First-principles data

Bi12MnTa3O28 (space group P1, triclinic) | DFT (r2SCAN) | formation energy per atom: -1.77 eV per atom
Y2Ru (space group I4/mcm) | DFT (r2SCAN) | formation energy per atom: -0.30 eV per atom
Ta8Al16C21 (space group R3m, rhombohedral), no spin | DFT (r2SCAN) | formation energy per atom: -0.23 eV per atom
Cs2Rh3S6 (space group C2/m, monoclinic) | DFT (r2SCAN) | formation energy per atom: -0.81 eV per atom